DFT results

When randomly placed Re atoms on Ir sites in Ir (Fm-3m) (2.9 per 100 lattice sites, atoms at rest, averaged over directions) is calculated with PBEsol + Kubo-Greenwood (remark: spin-orbit coupling, which is left out, would probably raise it), the residual electrical resistivity is 3.7 μΩ cm and the residual electrical resistivity normalized by defect concentration is 1.3 μΩ cm per % of sites. When randomly distributed substitutional Sb on Si sites in CoSi2 (Fm-3m) (concentration 18% on the silicon sublattice, 12.1 per 100 sites overall, frozen ions, orientationally averaged) is calculated with r²SCAN + Kubo-Greenwood on PBEsol geometries, the residual electrical resistivity is 16.7 μΩ cm and the residual electrical resistivity normalized by defect concentration is 1.4 μΩ cm per % of sites.